Calculated properties

The 193Ir Mössbauer spectrum of CaIrPdSn2 in No. 129 was studied in r2SCAN, where its isomer shift (IS) at the Ir site relative to Ir metal equals 0.38 mm/s.
Within r2SCAN, the 193Ir Mössbauer spectrum of Ni2IrZn4 in No. 139 is found to have an isomer shift (IS) at the Ir site relative to Ir metal of -0.21 mm/s.
The 193Ir Mössbauer spectrum of Sc4IrAl3 in No. 47 was studied in r2SCAN, where its isomer shift (IS) at the Ir site relative to Ir metal equals 1.45 mm/s.
The 193Ir Mössbauer spectrum of TbIr4B4 in No. 86 was studied in r2SCAN, where its isomer shift (IS) at the Ir site relative to Ir metal equals 0.12 mm/s.
Within r2SCAN, the 193Ir Mössbauer spectrum of Sc4NiIr2Zn in No. 166 is found to have an isomer shift (IS) at the Ir site relative to Ir metal of 2.08 mm/s.
Within r2SCAN, the 193Ir Mössbauer spectrum of RhIrPt2 in No. 119 is found to have an isomer shift (IS) at the Ir site relative to Ir metal of -0.28 mm/s.
Within r2SCAN, the 193Ir Mössbauer spectrum of CeRhIrGe2 in No. 129 is found to have an isomer shift (IS) at the Ir site relative to Ir metal of 0.77 mm/s.
Within r2SCAN, the 193Ir Mössbauer spectrum of CaCd2IrO6 in No. 14 is found to have an isomer shift (IS) at the Ir site relative to Ir metal of 0.93 mm/s.
Within r2SCAN, the 193Ir Mössbauer spectrum of ZnNi2IrO6 in No. 146 is found to have an isomer shift (IS) at the Ir site relative to Ir metal of 0.27 mm/s.
Within r2SCAN, the 193Ir Mössbauer spectrum of TiRhIrZn in No. 216 is found to have an isomer shift (IS) at the Ir site relative to Ir metal of 0.21 mm/s and a nuclear quadrupole splitting of Ir of 0.00 mm/s.
Within r2SCAN, the 193Ir Mössbauer spectrum of RuIrZn6 in No. 25 is found to have an isomer shift (IS) at the Ir site relative to Ir metal of -0.56 mm/s.
Within r2SCAN, the 193Ir Mössbauer spectrum of V5Ir in No. 65 is found to have an isomer shift (IS) at the Ir site relative to Ir metal of 1.87 mm/s.
The 193Ir Mössbauer spectrum of Nb5Ir in Cmmm was studied in r2SCAN, where its isomer shift (IS) at the Ir site relative to Ir metal equals 1.47 mm/s.
Within r2SCAN, the 193Ir Mössbauer spectrum of LaNiIrSnP in P4/nmm is found to have an isomer shift (IS) at the Ir site relative to Ir metal of -0.91 mm/s.
The 193Ir Mössbauer spectrum of Sr2Ni3IrAs4 in No. 115 was studied in r2SCAN, where its isomer shift (IS) at the Ir site relative to Ir metal equals -0.73 mm/s.
Within r2SCAN, the 193Ir Mössbauer spectrum of Ba2Ir2Sn2B in No. 12 is found to have an isomer shift (IS) at the Ir site relative to Ir metal of 0.81 mm/s.
Within r2SCAN, the 193Ir Mössbauer spectrum of MgNbFeIr in No. 216 is found to have an isomer shift (IS) at the Ir site relative to Ir metal of 1.56 mm/s.
The 193Ir Mössbauer spectrum of Sc6IrGe2 in P-62m was studied in r2SCAN, where its isomer shift (IS) at the Ir site relative to Ir metal equals 2.58 mm/s.
The 193Ir Mössbauer spectrum of YIrSbO in No. 129 was studied in r2SCAN, where its isomer shift (IS) at the Ir site relative to Ir metal equals -0.97 mm/s.
The 193Ir Mössbauer spectrum of Nb2IrGa3 in No. 194 was studied in r2SCAN, where its isomer shift (IS) at the Ir site relative to Ir metal equals 0.02 mm/s.
The 193Ir Mössbauer spectrum of Rh3Ir2Pd in P4/mmm was studied in r2SCAN, where its isomer shift (IS) at the Ir site relative to Ir metal equals 0.55 mm/s.
The 193Ir Mössbauer spectrum of La2Rh3Ir2B4 in No. 69 was studied in r2SCAN, where its isomer shift (IS) at the Ir site relative to Ir metal equals 0.92 mm/s.
The 193Ir Mössbauer spectrum of IrO2H5Cl6 in No. 15 was studied in r2SCAN+rVV10, where its isomer shift (IS) at the Ir site relative to Ir metal equals -0.31 mm/s.
The 193Ir Mössbauer spectrum of AgBi2IrO8 in No. 65 was studied in r2SCAN, where its isomer shift (IS) at the Ir site relative to Ir metal equals 0.27 mm/s.
Within r2SCAN, the 193Ir Mössbauer spectrum of ScRuIrSi in No. 216 is found to have an isomer shift (IS) at the Ir site relative to Ir metal of -0.32 mm/s and a nuclear quadrupole splitting of Ir of 0.00 mm/s.
The 193Ir Mössbauer spectrum of Pt2IrSe6 in No. 12 was studied in r2SCAN+rVV10, where its isomer shift (IS) at the Ir site relative to Ir metal equals -0.44 mm/s.
Within r2SCAN, the 193Ir Mössbauer spectrum of LiBa3IrO6 in No. 15 is found to have an isomer shift (IS) at the Ir site relative to Ir metal of 0.04 mm/s.
The 193Ir Mössbauer spectrum of K4Rh3IrO8 in No. 166 was studied in r2SCAN, where its isomer shift (IS) at the Ir site relative to Ir metal equals -1.49 mm/s.
The 193Ir Mössbauer spectrum of FeRhIrAl in No. 216 was studied in r2SCAN, where its isomer shift (IS) at the Ir site relative to Ir metal equals -0.07 mm/s and its nuclear quadrupole splitting of Ir equals 0.00 mm/s.
The 193Ir Mössbauer spectrum of LuIrH3 in No. 63 was studied in r2SCAN, where its isomer shift (IS) at the Ir site relative to Ir metal equals 0.32 mm/s.
Within r2SCAN, the 193Ir Mössbauer spectrum of ZnIr2Se4 in No. 227 is found to have an isomer shift (IS) at the Ir site relative to Ir metal of -0.70 mm/s.
The 193Ir Mössbauer spectrum of LaScIrO6 in P-31c was studied in r2SCAN, where its isomer shift (IS) at the Ir site relative to Ir metal equals 0.87 mm/s.